DFT results

Compound	Symmetry	Functional	E_f [eV atom⁻¹]
cubic InV2Nb	Fm-3m, no. 225	r²SCAN	-0.15
orthorhombic CrMnS2	Pmc2_1, no. 26	r2SCAN+rVV10	-0.85
orthorhombic V2SrO6	Cmce, no. 64	r2SCAN+rVV10	-2.81
monoclinic RuNiLa2O6	P2_1/c, no. 14	HSE06	-2.46
Ag2MnTeO6	R-3	GGA-PBE	-0.71
cubic Eu3CaSb3Te	Pm-3m, no. 221	r²SCAN	-1.24
Ba5Po3F4	P4/mmm	r2SCAN+rVV10	-3.04
tetragonal Be2CaN2	I4/mcm, no. 140	GGA-PBE	-1.09